crystal; space group; method; result
MnPd2Cd; P2/m; r2SCAN meta-GGA; bulk modulus B 133 GPa
Ni4Mn4Ti7TaO24; R3; r2SCAN meta-GGA; "shear modulus μ 73 GPa; Young modulus 192 GPa"
Hf4Ti10N15(001) surface; P4/n; r2SCAN meta-GGA; γ_surf 1.29 J/m^2
Cd16Zn15InPTe31; Cm; HSEsol; formation energy from the elements -0.53 eV/atom